Within rev-vdW-DF2, the reaction cyclo[C(C(CH2)(CH3))CHCHC(CH3)CHCH]* → cyclo[C(C(CH)(CH3))CHCHC(CH3)CHCH]* + H* on Ru(10-11) is found to have a stretched C-H bond length in the TS geometry (bond breaking) of 1.63 angstrom, an imaginary frequency of the transition state (magnitude, rigid slab) of 813 cm^-1, a q_Bader(ads) at the TS of -0.72 e and a ZPE correction to Ea,fwd of -0.13 eV. Within rev-vdW-DF2, the reaction CCCHCHCC* + O* → CCCHCCC* + OH* on Mo(321) (remark: a much lower path may exist) is found to have a stretched C-H bond length in the TS geometry (bond breaking) of 1.45 angstrom, a H-O separation at the saddle point for the nascent bond of 1.22 angstrom, an imaginary frequency of the transition state (magnitude, rigid slab) of 1398 cm^-1, a q_Bader(ads) at the TS of -3.87 e and a ZPE correction to Ea,fwd of -0.17 eV. the surface reaction CH3C(O)2CHC(CH3)O(ads) + O(ads) → CH3C(O)2CHC(CH2)O(ads) + OH(ads) on Rh(211) was studied in rev-vdW-DF2, where its stretched C-H bond length in the TS geometry (bond breaking) equals 1.43 angstrom, its H-O separation at the saddle point for the nascent bond equals 1.20 angstrom, its imaginary frequency of the transition state (magnitude, rigid slab) equals 1204 cm^-1, its q_Bader(ads) at the TS equals -1.83 e and its ZPE correction to Ea,fwd equals -0.10 eV. the reaction CH2CHCHCH2* → CH2CHCCH2* + H* on Ir(111) was studied in rev-vdW-DF2, where its stretched C-H bond length in the TS geometry (bond breaking) equals 1.44 angstrom, its imaginary frequency of the transition state (magnitude, rigid slab) equals 644 cm^-1, its q_Bader(ads) at the TS equals -0.21 e and its ZPE correction to Ea,fwd equals -0.15 eV. Within rev-vdW-DF2, the elementary step Co(C2H5)Cl* + * → Co(C2H4)Cl* + H* on Co(0001) is found to have a stretched C-H bond length in the TS geometry (bond breaking) of 1.45 angstrom, an imaginary frequency of the transition state (magnitude, rigid slab) of 683 cm^-1, a q_Bader(ads) at the TS of -0.55 e and a ZPE correction to Ea,fwd of -0.13 eV. Within rev-vdW-DF2, loss of one H atom from adsorbed CH3OH to the surface, forming CH2OH* and H*, on Al-terminated Al3Ti(110) is found to have a stretched C-H bond length in the TS geometry (bond breaking) of 1.51 angstrom, an imaginary frequency of the transition state (magnitude, rigid slab) of 1349 cm^-1, a q_Bader(ads) at the TS of -0.86 e and a ZPE correction to Ea,fwd of -0.17 eV.